First-principles data

LaFeGe2 [P-1, triclinic] by r2SCAN -> shear modulus 42.6 GPa, Young's modulus 110 GPa, Poisson ratio 0.28, density 6.97 g/cm³, hydrostatic bulk modulus 84.6 GPa, universal anisotropy index 0.35
Tm2CdGe2 [P4/mbm] by r2SCAN -> shear modulus 54.7 GPa, Young's modulus 135 GPa, Poisson ratio 0.24, density 9.27 g/cm³, hydrostatic bulk modulus 85.1 GPa, universal anisotropy index 0.60